DFT results

alpha-quartz SiO2 (space group P3221), Ge on Si's site, charge -1, spin 1/2, about C1 symmetry, nucleus: O with 1 Si at 1.59 Å and 1 Ge at 1.88 Å, 1.88 Å from the atom with the most spin, mean of 2 alike / PBEsol on HSE06 geometries (remark: a lower, rearranged state exists) / isotropic hyperfine interaction with the oxygen-17 nucleus -127 MHz / ¹⁷O anisotropic hfi parameter (A∥ − a)/2 -29.9 MHz / Voronoi atomic spin population ρ 0.191 electrons
sapphire (alumina), copper-for-aluminum substitution, charge +1, spin 1/2, about C1 symmetry, nucleus: O with 3 Al at 1.88 to 1.98 Å and 1 Cu at 1.99 Å, 1.99 Å from the atom with the most spin / DD-PBE0 on HSE06 geometries / isotropic hyperfine interaction with the oxygen-17 nucleus -45.5 MHz / ¹⁷O anisotropic hfi parameter (A∥ − a)/2 -31.4 MHz / eQV_zz/h at the ¹⁷O nucleus -4.40 MHz / Voronoi atomic spin population ρ 0.176 electrons
baddeleyite-type hafnium oxide, silicon–vacancy complex (Si<sub>Hf</sub>–V<sub>O</sub>), charge -1, spin 1/2, on the O site with 3 Hf at a mean 2.08 Å, about C1 symmetry, nucleus: O with 1 Si at 1.70 Å and 2 Hf at 2.08 to 2.19 Å, 1.7 Å from the atom with the most spin / hybrid DFT (HSE06) / isotropic hyperfine interaction with the oxygen-17 nucleus -29.2 MHz / ¹⁷O anisotropic hfi parameter (A∥ − a)/2 -6.39 MHz / eQV_zz/h at the ¹⁷O nucleus -3.04 MHz / quadrupolar asymmetry parameter η<sub>Q</sub> 0.71 / Voronoi atomic spin population ρ 0.041 electrons / site-projected net spin of s character (PAW sphere) 0.003 electrons